Computed values

[r2SCAN] KSiB3 [#166]: compression modulus = 101 GPa